compound & system & theory & remark & defect charge q stable over the whole In$_{0.5}$Ga$_{0.5}$As bandgap [e] \\
\hline
ordinary near-interface As–As bond in Al$_2$O$_3$/In$_{0.5}$Ga$_{0.5}$As(001) (As-terminated substrate) & d = 1.2 Å into In$_{0.5}$Ga$_{0.5}$As, interface 1: upper As-term. In$_{0.5}$Ga$_{0.5}$As(001)/Al$_2$O$_3$ & DFT-HSE06 & one site in one model; shallow levels aren't counted & 0.00 \\